{"formula": "HfY₃N₄", "sg": "Cmmm, no. 65", "xc": "DFT-r2SCAN", "αV/3 at room temperature (r2SCAN, full QHA) [10⁻⁶/K]": 8.1, "degree of cancellation of the positive thermal expansivity contribution by negative-γ phonon modes at room temperature (r2SCAN meta-GGA) [%]": 0.00}
{"formula": "InPtMg(110) surface", "sg": "F4̄3m, no. 216", "xc": "DFT-r2SCAN", "WF [eV]": 4.04}
{"formula": "Ga₅Ni₂La", "sg": "Immm, no. 71", "xc": "DFT-r2SCAN", "volume per atom [Å³ per atom]": 16.8}
{"formula": "Pt3Bi4Te2", "sg": "P21", "xc": "DFT-PBEsol", "net magnetic moment μ [μ_B/atom]": 0.00}
{"formula": "Lu₄Ba₃O₉", "sg": "R3, no. 146", "xc": "DFT-r2SCAN", "ion-clamped dielectric constant (r²SCAN)": 4.03}
{"formula": "Ta₄SiC₂(0001) surface", "sg": "P6₃/mmc, no. 194", "xc": "DFT-r2SCAN", "specific surface energy [J/m2]": 2.90}
{"formula": "CuPt-type GaInP₂(112̄0) surface", "xc": "the study of adsorption in HSE06 (starting from r2SCAN's structures)", "energy of adsorption of CO from the Heyd–Scuseria–Ernzerhof (HSE06) functional [eV]": -0.23}
{"formula": "TiNiSi-type NiMnGe(100) surface", "xc": "DFT-r2SCAN", "specific surface energy [J/m2]": 1.40}
{"formula": "Zr₃ThN", "sg": "P2₁, no. 4", "case": "spin-restricted", "xc": "DFT-r2SCAN", "formation enthalpy [eV per atom]": -0.74}
{"formula": "CrMgNa₂F₇", "sg": "Imma, no. 74", "xc": "r2SCAN+U", "density [g/cm³]": 3.15, "decomposition energy ΔEd (compound minus competing phases) [meV per atom]": -2}
{"formula": "AlZn₂AgSe₄", "sg": "I4̄, no. 82", "xc": "DFT-HSE06", "theoretical Eg^dir [eV]": 2.10, "theoretical Eg (with SOC) [eV]": 1.99}
{"formula": "FeIr3", "sg": "Pm-3m", "observed": "density 19.3 g/cm³ (chengdeite, X-ray density)", "xc": "DFT-r2SCAN", "density [g/cm³]": 19.05, "decomposition energy ΔEd (compound minus competing phases) [meV per atom]": 31, "crystal binding energy relative to isolated atoms [eV per atom]": 6.59, "total density of states (TDOS) at EF [per eV per atom]": 0.93}
{"formula": "BeHg₂Te₃", "sg": "Cmc2₁, no. 36", "xc": "r2SCAN+rVV10", "B0 [GPa]": 48}
{"formula": "Al₂FeU", "sg": "Cmcm, no. 63", "xc": "DFT-r2SCAN", "shear elastic modulus [GPa]": 56, "Young's modulus E [GPa]": 143}
{"formula": "InGaTe", "sg": "P21/m", "xc": "rev-vdW-DF2", "volume per atom [Å³ per atom]": 28.7}
{"formula": "monoclinic Cu₂SiS₃", "case": "P(S)", "xc": "the study of a defect (r2SCAN, along one configuration coordinate)", "RT width of the acceptor PL band [eV]": 0.19}
{"formula": "Al₂CaO₄-II", "case": "start: r²SCAN", "xc": "G₀W₀@r2SCAN", "smallest direct quasiparticle gap from G0W0 on top of r2SCAN [eV]": 7.67, "direct QP gap minus fundamental QP gap (G_0W_0 from r2SCAN) [eV]": 0.05}
{"formula": "MnNb₈", "sg": "I4/mmm, no. 139", "xc": "DFT-r2SCAN", "B0 [GPa]": 151}
{"formula": "Pd₄Se", "sg": "P4̄2₁c, no. 114", "xc": "r2SCAN+rVV10", "formation enthalpy [eV per atom]": -0.18}
{"formula": "Li3SrP2", "sg": "C2/m", "xc": "G₀W₀@r2SCAN (with r2SCAN's spin-orbit coupling added)", "theoretical spin-orbit-corrected G0W0 minimum direct gap [eV]": 1.73, "theoretical direct QP gap minus fundamental QP gap (G_0W_0, SOC included) [eV]": 0.49}
{"formula": "wurtzite-derived orthorhombic SnZnN₂", "sg": "Pna2₁, no. 33", "case": "neutral V(N)", "xc": "r2SCAN+rVV10", "vacancy-induced change in total magnetic moment [Bohr magnetons]": 0.00}
{"formula": "KGe₃As₃", "sg": "Pbam, no. 55", "xc": "r2SCAN+rVV10", "density [g/cm³]": 4.33, "decomposition energy ΔEd (compound minus competing phases) [meV per atom]": -18, "crystal binding energy relative to isolated atoms [eV per atom]": 3.45}
{"formula": "Bi₂NiPr", "sg": "P4/nmm, no. 129", "xc": "DFT-r2SCAN", "formation enthalpy [eV per atom]": -0.57}
{"formula": "Hf5Ru3", "sg": "P4/mmm", "case": "(104) surface", "xc": "DFT-r2SCAN", "specific surface energy [J/m2]": 2.16}
{"formula": "Ti₆AgS₁₂", "sg": "P3̄1m, no. 162", "xc": "r2SCAN+rVV10", "net magnetic moment μ [μ_B/atom]": 0.00}
{"formula": "MgAg₂SiTe₄", "sg": "I4̄2m, no. 121", "xc": "r2SCAN+rVV10", "Eb (hydrogenic donor) [meV]": 22.3, "effective Bohr radius of a hydrogenic donor [Å]": 32.9, "static dielectric constant for point-charge screening": 9.8}
{"formula": "GaPr₂Te", "sg": "Cmcm, no. 63", "xc": "DFT-r2SCAN", "volume per atom [Å³ per atom]": 30.2}
{"formula": "Sc4TaN5", "sg": "P63/mmc", "xc": "r2SCAN+rVV10", "volume per atom [Å³ per atom]": 11.0}
{"formula": "InAu₃Ca₃(102) surface", "sg": "Pnma, no. 62", "xc": "DFT-r2SCAN", "WF [eV]": 3.26}
{"formula": "Pt₃TiSc₂(110) surface", "sg": "Immm, no. 71", "xc": "DFT-r2SCAN", "WF [eV]": 3.80}
{"formula": "weberite-type TaDy₃O₇", "sg": "C222₁, no. 20", "xc": "DD-r2SCANH", "remark": "4f levels left out", "theoretical band-gap energy [eV]": 6.07}
{"formula": "Y2CI2", "sg": "P-3m1", "xc": "DFT-HSE06", "theoretical Eg^dir [eV]": 1.60}